Computed values

crystal  symmetry  system  method  result  experiment
Y4TiF16  P-1  -  r2SCAN+rVV10  calculated minimum direct band gap 5.23 eV  -
KCN  C2, No. 5  -  DFT (r2SCAN)  total magnetic moment per atom 0.0 μB/atom  -
(10-10)-oriented GaSn2Sb surface  P3m1, No. 156  -  r2SCAN+rVV10  surface energy 0.6 J m⁻²  -
KSr2LaFe2Os2O12  P4/mmm  -  r2SCAN+U  atomic volume 12 A^3/atom  -
Ga3N2  P3m1, No. 156  -  DFT (r2SCAN)  formation energy from the elements -0.5 eV atom⁻¹  -
ScInSe3  Fddd, No. 70  -  r2SCAN+rVV10  calculated VBM–CBM gap 1.1 eV  -
wurtzite ZnO  P63mc  (21-30) surface  DFT (r2SCAN)  surface energy 1.2 J m⁻²  -
keutschite (AgCu2AsS4)  -  -  r2SCAN+rVV10  formation energy from the elements -0.2 eV atom⁻¹  -
WReC  P63mc, No. 186  -  DFT (r2SCAN)  crystallographic density D_x 17.66 g/cm^3; decomposition energy ΔE_d (compound minus competing phases) 132 meV per atom; E_coh 7.69 eV atom⁻¹; N(E_F) 0.65 per eV per atom  -
LaHfSbO5  P2  -  r2SCAN+rVV10  total magnetic moment per atom 0.0 μB/atom  -
Ru2P2S  Pnma, No. 62  -  r2SCAN+rVV10  crystallographic density D_x 6.78 g/cm^3; decomposition energy ΔE_d (compound minus competing phases) 143 meV per atom; E_coh 5.30 eV atom⁻¹; N(E_F) 0.25 per eV per atom  -
Sr2Pd2O5  P21/c, No. 14  -  DFT (r2SCAN)  total magnetic moment per atom 0.0 μB/atom  -
Si3O4  P2, No. 3  -  DFT (r2SCAN)  formation energy from the elements -2.6 eV atom⁻¹  -
Li2ScGa  F-43m, No. 216  -  DFT (r2SCAN)  shear modulus 36 GPa; modulus of elasticity 86 GPa  -
Sc3B  P-6m2, No. 187  -  DFT (r2SCAN)  formation energy from the elements -0.3 eV atom⁻¹  -
CrTh2N3  Immm  -  DFT (PBEsol)  crystallographic density D_x 10.95 g/cm^3; decomposition energy ΔE_d (compound minus competing phases) -70 meV per atom; N(E_F) 0.16 per eV per atom  density = 10.623 g/cm³ (U2CrN3 type, X-ray density)